Simulation summary

monoclinic O<sub>8</sub>Pd<sub>3</sub>Zn<sub>2</sub> (1 0 0) surface (space group C2/m, #12), slab thickness = 9.4 Å | HISS | calculated E<sub>g</sub> (direct): 4.032 eV